DFT results

MACE-MPA-0 (machine-learned potential) run on AuPb₂O₂I (R3̄m, rhombohedral) finished: shear modulus (Hill average) = 5.56 GPa, Young's modulus (Hill average) = 16.09 GPa, elastic constant C11 = 60.58 GPa, elastic constant C12 = 40.09 GPa, elastic constant C13 = 44.88 GPa, elastic constant C33 = 75.68 GPa
PET-OMAD-S (machine-learned potential) run on Tl2Te (P-3m1) finished: shear modulus (Hill average) = 13.70 GPa, Young's modulus (Hill average) = 34.15 GPa, elastic constant C11 = 41.30 GPa, elastic constant C12 = 12.08 GPa, elastic constant C13 = 16.53 GPa, elastic constant C33 = 30.04 GPa
CHGNet 0.3.0 (machine-learned potential) run on VSc₂AsO₈ (I4̄, tetragonal) finished: shear modulus (Hill average) = 46.76 GPa, Young's modulus (Hill average) = 127.3 GPa, elastic constant C11 = 275.5 GPa, elastic constant C12 = 138.6 GPa, elastic constant C13 = 101.7 GPa, elastic constant C33 = 183.1 GPa
PET-OMat-S (machine-learned potential) run on Cd₅Mg₂O₇ (Imm2, orthorhombic) finished: shear modulus (Hill average) = 26.60 GPa, Young's modulus (Hill average) = 73.07 GPa, Poisson's ratio (Hill average) = 0.373, longitudinal speed of sound in a polycrystal = 4.886 km/s, transverse speed of sound in a polycrystal = 2.196 km/s, elastic Debye temperature = 295.5 K
PET-OMat-S (machine-learned potential) run on strontium fluorotitanate (Fm3̄m, cubic) finished: shear modulus (Hill average) = 18.89 GPa, Young's modulus (Hill average) = 50.27 GPa, elastic constant C11 = 128.0 GPa, elastic constant C12 = 10.26 GPa, elastic constant C44 = 6.61 GPa, Poisson's ratio (Hill average) = 0.331
PET-OMat-S (machine-learned potential) run on CrV2WN4 (P-6m2) finished: shear modulus (Hill average) = 210.0 GPa, Young's modulus (Hill average) = 522.3 GPa, elastic constant C11 = 611.6 GPa, elastic constant C12 = 181.6 GPa, elastic constant C13 = 168.1 GPa, elastic constant C33 = 819.9 GPa
PET-OMat-S (machine-learned potential) run on Fe₆Pd (C2/m, monoclinic) finished: shear modulus (Hill average) = 64.43 GPa, Young's modulus (Hill average) = 169.9 GPa, Poisson's ratio (Hill average) = 0.319, longitudinal speed of sound in a polycrystal = 5.329 km/s, transverse speed of sound in a polycrystal = 2.749 km/s, elastic Debye temperature = 397.2 K
SevenNet-0 (machine-learned potential) run on NiCo₂TiSi₄ (Pm, monoclinic) finished: shear modulus (Hill average) = 39.85 GPa, Young's modulus (Hill average) = 110.2 GPa, Poisson's ratio (Hill average) = 0.383, longitudinal speed of sound in a polycrystal = 6.209 km/s, transverse speed of sound in a polycrystal = 2.709 km/s, elastic Debye temperature = 388.6 K